Simulation summary

* rhombohedral N₁₂NbTa₁₁ [R32]: r²SCAN calculated bandgap energy 0.00 eV
* tetragonal Ag₂AuSr [I4/mmm], (105) surface plane: r²SCAN (remark: perhaps lowered by a distortion) γ_surf 0.34 J/m²
* tetragonal FeMn₃ [P4/mmm]: r²SCAN mass density 7.00 g/cc, E_compound − E_competing phases 49 meV per atom, cohesive energy E_c 3.54 eV atom⁻¹, total density of states (TDOS) at E_F 0.44 per eV per atom
* triclinic Al₆Lu₁₇O₃₆Zr [P1]: r²SCAN (remark: the magnetic order is undecided) net magnetization 0.02 μB/atom
* orthorhombic PPd₃Sn₂ [Cmc2₁]: r²SCAN mass density 8.93 g/cc, E_compound − E_competing phases 41 meV per atom, cohesive energy E_c 4.17 eV atom⁻¹, total density of states (TDOS) at E_F 0.30 per eV per atom
* MnPSe3 [C2/m], neutral Mn vacancy, Mn-rich: r2SCAN+rVV10 ΔE_f 2.88 eV
* triclinic Fe₂O₇P₂ [P1̄], (001) surface plane: r²SCAN ionization potential 4.53 eV
* Nb8Ni2PdSb4 [I-42m], interstitial F: r²SCAN F–host binding energy for a single guest atom 2.20 eV, volume change on inserting one F atom 12.3 Å3, change in the cell's net magnetic moment due to a single fluorine interstitial 0.00 Bohr magnetons
* hexagonal Al₅Ba [P6/mmm], (202̄1) surface plane: GGA-PBEsol γ_surf 0.86 J/m²
* Ti4GaC3 [P63/mmc], (10-11) surface: r²SCAN γ_surf 2.32 J/m²
* tetragonal O₆SnTi₂ [P4₂/mnm]: derived from a search for surface states (r2SCAN) surface-to-bulk band gap ratio (semilocal DFT) 97 %
* triclinic KLi₁₆S₃₂Tl₁₅Zn₁₆ [P1]: r²SCAN E_form -0.96 eV atom⁻¹